We ran r²SCAN on Sn7NiY3 (space group Amm2) and found that its permittivity at 633 nm (ε1) is -5.8 and its permittivity at 633 nm (ε2) is 24.
When YMgPdGa (space group F-43m) is calculated with r²SCAN, the reflectance (450 nm) is 43 %, the reflectance (550 nm) is 36 %, the reflectance (633 nm) is 50 % and the reflectance (650 nm) is 55 %.
When Rb2V4O9 (space group P42/m) is calculated with r2SCAN+U, the distance to the next valence band of its spin is 0.00 eV.
We ran r²SCAN on Ga2CuAgSe4 (space group I-4) and found that its energy above hull is 11 meV/atom, its cohesive energy is 3.37 eV/atom and its density is 5.58 g/cm³.
We ran r2SCAN+rVV10 shifted to the HSE06 gap on UPm2Sr3P6 (space group C2/m) and found that its refractive index at long wavelengths is 3.37, its electronic permittivity is 11.4, its refractive index at 589 nm is 3.85, its birefringence at long wavelengths is 0.258, its birefringence at 589 nm is 0.997 and its onset of direct absorption at 1 per μm is 1.30 eV.
When EuCsI3 (space group P4/mbm) is calculated with r2SCAN+rVV10, the electron mass (in the ab plane) is 0.77 m_e and the electron mass (along c) is 0.45 m_e.
We ran r²SCAN on AuLa2O2 (space group I4/mmm) and found that its elastic constant (C11) is 133 GPa, its elastic constant (C12) is 51.3 GPa, its elastic constant (C13) is 40.3 GPa, its elastic constant (C33) is 107 GPa, its elastic constant (C44) is 6.8 GPa and its elastic constant (C66) is 52.6 GPa.
We ran r2SCAN shifted to the HSE06 gap on Ba3Te3O8Br2 (space group Pnma) and found that its onset of direct absorption at 1 per μm is 4.67 eV, its computed onset above band gap is 0.17 eV, its onset of direct absorption at 10 per μm is 4.84 eV, its direct absorption at 589 nm is 0.00 per μm and its efficiency of an ideal solar cell 0.5 μm thick by direct absorption is 0.0 %.